Computed values

Crystal; Space group; Case; Theory; Remark; Substitution energy [eV]
PtPd6Ag; Fm-3m; Fe substitutional on Pd, 1 in 24; HSE06; doubtful: the cells may be in different spin or electronic states, so their differences needn't come from the stated change; -2.5
W3Mo5; Im-3m; Fe substitutional on Mo (next to 8 Mo), 1 in 20; r2SCAN+rVV10; -; 0.7
ScVO4; C2/c; In substitutional on vanadium, 1 in 4; r2SCAN+D3(BJ)-ATM; -; 7.2
BaLaSb; I4/mmm; Sn substituting for Sb, 1 in 10; r2SCAN; -; 0.9
Sn2InSbSe5; P2_1; Bi substitutional on Sn (2-fold site), 1 in 8; rVV10; -; 0.7
CaGa4O7; C2/c; B substitutional on Ga (site 2 of 2), 1 in 16; r2SCAN+rVV10; doubtful: it includes the strain energy of another functional's geometry; -0.6
Nb3Au2; I4/mmm; Fe substitutional on Au, 1 in 10; r2SCAN; doubtful; 1.0
Ba4PbSeI2; P2/m; Cl substitutional on I (site 1 of 2), 1 in 8; PBEsol; -; -0.4